DFT results

Compound	Space group	System	Theory	Remark	net spin moment [μ_B/atom]
CrPd5Cu2	I4/mmm	on the lattice of CrNi5Cu2	AM05	-	0.27
VFeNi2	#123	+1% biaxial strain in the (001) plane, other dimensions held	BEEF-vdW	doubtful	0.21